Calculated properties

hybrid DFT (HSE06) run on Ga vacancy near the interface of Si3N4 on the polar faces of Al0.25Ga0.75N, 3.2 Å from interface 1 toward the Al0.25Ga0.75N bulk, metal-polar (0001) Al0.25Ga0.75N/Si3N4 boundary, bonds to 4 N (remark: one site in one model; this method missed its lab check) finished: 0/-1 CTL relative to the Al0.25Ga0.75N VBM = 1.61 eV, E_C − E_t (0/-1, Al0.25Ga0.75N) = 2.11 eV, trap energy E_T − E_V for the 0/-1 transition, with respect to the a-Si3N4 valence band = 0.82 eV, trap level (0/-1) below E_C of a-Si3N4 = 3.62 eV, -1/-2 CTL relative to the Al0.25Ga0.75N VBM = 1.92 eV, E_C − E_t (-1/-2, Al0.25Ga0.75N) = 1.80 eV